Calculated properties

Compound  Functional  Remark  Result
amorphous Ga30Sn6Te64  r²SCAN with HSE06's shift  a learned potential made the glass; this method failed a lab check: Tauc gap, between like materials  calculated Tauc bandgap Eg 0.789 eV
amorphous La61Si30Hf9 oxynitride with 38% N  r²SCAN with HSE06's shift  a learned potential made the glass  calculated Tauc bandgap Eg 3.658 eV; index of refraction at 633 nm 2.172
amorphous Sb₄₂Se₅₈  r²SCAN with HSE06's shift  a learned potential made the glass; this method failed a lab check: Tauc gap, between like materials  calculated Tauc bandgap Eg 1.296 eV
amorphous Ge₉S₁₆Se₇₅  r²SCAN with HSE06's shift  a learned potential made the glass; this method failed a lab check: Tauc gap, between like materials  calculated Tauc bandgap Eg 1.718 eV